Within r²SCAN + T-matrix and Boltzmann transport, Ge on In's site in ZnInGaO4 (space group R3m) (ordered model, charge +1, no free-carrier scattering, 1e20 defects/cm³) (remark: this method missed its lab check on dopants that give free carriers; the defect's scattering is probably a little low; the real, disordered material conducts heat much less well) is found to have an average defect scattering rate of 0.5 THz phonons from the force-constant difference alone of 0.0049 ns⁻¹.

Pd on Ga's site in β-Ga2O3 (space group C2/m) (octahedral Ga site, charge +1, no free-carrier scattering, 1e20 defects/cm³) was studied in r²SCAN + T-matrix and Boltzmann transport (remark: this method missed its lab check on dopants that give free carriers; the defect's scattering is probably a little low), where its average defect scattering rate of 1.5 THz phonons from the force-constant difference alone equals 0.55 ns⁻¹, its average defect scattering rate of 2 THz phonons from the force-constant difference alone equals 2.1 ns⁻¹, its average defect scattering rate of 3 THz phonons from the force-constant difference alone equals 8.8 ns⁻¹, its average defect scattering rate of 4 THz phonons from the force-constant difference alone equals 32 ns⁻¹ and its average defect scattering rate of 6 THz phonons from the force-constant difference alone equals 50 ns⁻¹.